Calculated properties

* BaAgCuAlSe₄ [I4̄]: r2SCAN+rVV10 G 20 GPa, Young's modulus (Y) 53 GPa